DFT results

* hydroxylated m-HfO2(-111) slab with 2.3 singly coordinated and 2.3 bridge-bonded OH groups per nm² of surface, I atom (bonded to H, and to Hf of the surface) of intact adsorbed HI, adsorbed at a surface density of 0.76 × 10¹⁴ per cm²: r2SCAN ΔSCF on r2SCAN+rVV10 geometries (remark: not checked against measurements; at best metastable, as a reacted form is lower) chemical shift ΔE_b of the iodine 3d5/2 binding energy relative to iodine bonded to hydrogen in HI vapour -1.22 eV, initial-state component of the I 3d5/2 binding energy shift with respect to I bound to H in gaseous HI 0.35 eV, final-state contribution to the I 3d5/2 core-level shift relative to I bonded to H in gas-phase HI -1.57 eV
* hydroxylated α-Al2O3(0001) slab carrying 15.3 bridging OH groups per square nanometer of surface, I atom (bonded to Al; accepting 2 H bonds from O; one of 3 alike) of intact adsorbed AlI3, adsorbed at a surface density of 0.73 × 10¹⁴ per cm²: PBEsol ΔSCF on r2SCAN+rVV10 geometries (remark: not checked against measurements) chemical shift ΔE_b of the iodine 3d5/2 binding energy relative to iodine bonded to aluminum in AlI3 vapour -3.71 eV
* bare AlN(10-10) surface, I atom (bonded to Al of the surface) of reacted SiH2I2 (split into H2ISi (on Al and N) and I (on Al)), adsorbed at a surface density of 1.08 × 10¹⁴ per cm²: PBEsol ΔSCF on r2SCAN+rVV10 geometries (remark: not checked against measurements; other products may be lower) chemical shift ΔE_b of the iodine 3d5/2 binding energy relative to iodine bonded to silicon in SiH2I2 vapour -2.04 eV
* bare monoclinic ZrO2(-111), I atom (bonded to Si, and to Zr of the surface) of intact adsorbed SiH2I2, coverage 0.75 per nm²: r2SCAN ΔSCF on r2SCAN+rVV10 geometries (remark: not checked against measurements; partly dissociated, with a bond stretched by over 18%; at best metastable, as a reacted form is lower) chemical shift ΔE_b of the iodine 3d5/2 binding energy relative to iodine bonded to silicon in SiH2I2 vapour -1.60 eV, initial-state component of the I 3d5/2 binding energy shift with respect to I bound to Si in gaseous SiH2I2 -0.31 eV, final-state contribution to the I 3d5/2 core-level shift relative to I bonded to Si in gas-phase SiH2I2 -1.29 eV